Formula & Symmetry & Case & Method & Remark & Result \\
\hline
BP (F-43m) with Mg on 6.25% of the B sites (2.7×10²¹ cm⁻³) & - & periodic array of neutral dopants, at the undoped r2SCAN lattice, no spin-orbit coupling & TASK on r²SCAN geometries & the same calculation in HSE06 missed its lab check & optical effective mass (undoped host with as many holes in rigid bands) 0.403 m_e; unscreened plasma energy (undoped host with as many holes in rigid bands) 3.03 eV \\
copper & Fm$\bar{3}$m, cubic & ordered alloy with Mg on 1 of 16 Cu sites, neutral Cu15Mg cell of symmetry Im-3m & RPBE & - & mean lattice constant a (of the host's cell) 3.710 Å \\
reaction CoCp(CO)2* → Co(cyclo[CCHCHCHCH])(CO)2* + H* on Si-terminated CoSi2(111) precovered with 3.4 (Cp) per nm² & - & 1.49 nm² cell & harmonic transition-state theory on rev-vdW-DF2 & this method missed its lab check on clean surfaces' barriers; the barrier may be far too high, as the path may not begin at the reactant's lowest pose; the surface itself rearranges; the layer rearranges into a higher form than its reference, and a lower one may exist; the search may have missed a lower arrangement of the layer; may be too fast, as any rise to the separated fragments isn't counted & log10 of the forward rate constant in s⁻¹ (200 °C) -8.3; log10 of the forward rate constant in s⁻¹ (300 °C) -5.2; log10 of the forward rate constant in s⁻¹ (400 °C) -3.0; log10 of the reaction probability per collision from the gas (300 °C, if the layer doesn't block it) -17.2 \\
initial complex formed between Ru(CH$_2$CHCHCH$_2$)(CO)$_2$ and CH$_3$OH in the gas phase before the oxidative-addition step that yields RuH(CH$_2$CHCHCH$_2$)(CH$_3$O)(CO)$_2$ & - & singlet & PBE0-D3(BJ)//ωB97X-D3(BJ) & not checked against measurements & enthalpy at 298 K relative to the separated reactants -61.4 kJ/mol \\
Al(hfac)Cl adsorbed on Al/Cu-terminated θ-CuAl2(101) & - & hfac: hexafluoroacetylacetonate & optB88-vdW//rev-vdW-DF2 & the same calculation in rev-vdW-DF2 missed its lab check & formation energy (against Al(s), HCl(g), H2O(g), CH4(g), HF(g) and H2(g)) 4.48 eV \\
monoclinic hafnium dioxide & P2$_1$/c, monoclinic & $\mathrm{Mg_{Hf}}$-$\mathrm{Nb_{Hf}}$ associate, charge 0, spin 1/2, about C1 symmetry, nucleus: Mg with 6 O at 2.10 to 2.23 Å, part of the defect, 2.17 Å from the atom with the most spin & HSE & this charge is never the stable one; the isotropic part lacks core polarization & isotropic ²⁵Mg hyperfine coupling a 2.13 MHz; axial ²⁵Mg hyperfine coupling b (A∥ = a + 2b) -0.26 MHz \\
hexagonal gallium(III) nitride & - & $\mathrm{Li_{Ga}}$-$\mathrm{O_{N}}$ associate, charge 0, spin 1/2, about Cs symmetry, nucleus: Li with 2 N at 1.94 Å and 1 O at 2.01 Å, part of the defect, 2.43 Å from the atom with the most spin & HSE & - & isotropic ⁷Li hyperfine coupling a -6.21 MHz; axial ⁷Li hyperfine coupling b (A∥ = a + 2b) 2.56 MHz; quadrupole coupling eQVzz/h of ⁷Li -0.35 MHz; field-gradient asymmetry η 0.76; net spin on the atom (in its Voronoi cell) 0.022 electrons; net s spin on the atom (in its PAW sphere) -0.001 electrons \\
hydroxylated α-Al2O3(0001), with 15.3 bridging OH per nm² & - & C atom (in CH3Ga; bonded to 3 H and Ga) of the adsorbed product of the step O-H* + O-GaMe2* → (O)2GaMe* + CH4 (earlier: GaMe3 binds at O-H and loses Me as CH4), coverage 0.73 per nm² & HSE06 ΔSCF on r²SCAN+rVV10 geometries & its lab check passed, but had no case like this; the product may have lower forms & core-level C 1s binding energy (from the vacuum level of the adsorbate-free surface, calibrated to one measured line) 288.51 eV \\
amorphous In2O3 & - & In atom (bonded to 6 O; 3.08 Å from the defect) at two interstitial H from a split H2 (charge 0; as one H on metal and a hydroxyl; the metals nearest to either H are In at 1.9 Å, In at 2.1 Å, In at 2.6 Å, In at 2.6 Å and In at 3.1 Å) & r²SCAN & not checked against measurements; a learned potential made the glass; includes a lasting rearrangement of the glass; with the core hole its sign may differ & initial-state In 1s binding-energy shift (relative to its element's mean in the defect-free film) -0.29 eV; initial-state In 1s binding-energy shift (relative to the same atom without the defect) -0.45 eV \\
HfO$_2$ in the polar orthorhombic Pca2_1 structure with Al replacing 6.25% and Gd replacing 6.25% of the cations, charge-balanced by vacancies on 3.12% of the O sites & - & stress-free, one quasi-random Hf28Al2Gd2O62 cell & r²SCAN+rVV10 & the polar phase is strongly distorted & effective coordination number of O 3.2; mean bond length of O 2.111 Å \\
the transition state of the gas-phase ligand exchange GaF3 + GeH4 → GaHF2 + GeH3F & - & singlet path & ωB97X-D3(BJ) & - & Ga-F distance (breaking bond) 1.88 Å; Ga-F Mayer bond order (breaking bond) 0.58; Ge-H distance (breaking bond) 1.89 Å; Ge-H Mayer bond order (breaking bond) 0.39; Ga-H distance (forming bond) 1.65 Å; Ga-H Mayer bond order (forming bond) 0.55 \\
amorphous In-Ga-O with In:Ga = 2:1 & - & In atom (bonded to 6 O at 2.14 to 2.32 Å), defect-free, quenched sample 7 & r²SCAN & such values missed their lab check, which had only other elements; a learned potential made the glass; the sign means little, as η is near 1 & quadrupole coupling C_Q of ¹¹⁵In 133 MHz; field-gradient asymmetry η 0.91 \\
amorphous SiO$_2$ with a surface OH density of 4.1 nm⁻² & - & band of the umbrella of CH3 bonded to N (one mode per cell) at the reacting site after the step O-H* + (O)2Hf(NEtMe)2* → (O)3Hf(NEtMe)* + HNEtMe (earlier: Hf(NEtMe)4 binds at O-H and loses NEtMe as HNEtMe, then the grafted group loses NEtMe as HNEtMe to another O-H), 1.5 nm² cell & r²SCAN+rVV10 & such values missed their lab check in r2SCAN+rVV10; one small patch, and a learned potential made the glass; the product may have lower forms & harmonic wavenumber 1441 cm-1 \\
V_O in amorphous In-Ga-Zn-O (In:Ga:Zn = 4:1:1 at. ratio) & - & 174-atom sample no. 1 & HSE06 (relaxed in HSE06) + transition-state theory with r²SCAN prefactors & a learned potential made the glass; not checked against measurements & activation energy of the defect's diffusivity (charge +2, 100 to 400 °C) 1.48 eV; log10 of the diffusivity's Arrhenius prefactor in cm²/s (charge +2, 100 to 400 °C) -0.3 \\
bare Ta(110) surface & - & N atom (bonded to H and 2 Si, and to Ta of the surface) of intact adsorbed SiMe3(NHSiMe3), coverage 0.81 per nm² & RPBE ΔSCF on r²SCAN+rVV10 geometries & not checked against measurements & core-level N 1s binding-energy shift (relative to N bonded to H and 2 Si in gaseous SiMe3(NHSiMe3), after adding the adsorbate-free surface's work function) 0.49 eV \\
elemental silicon & P6$_3$/mmc, hexagonal & hexagonal-diamond structure, in tension along [0001], other stresses relaxed & r²SCAN & - & shortest Si-Si distance (among the unstrained crystal's neighbours, at the highest stress) 2.38 Å; longest Si-Si distance (among the unstrained crystal's neighbours, at the highest stress) 2.77 Å \\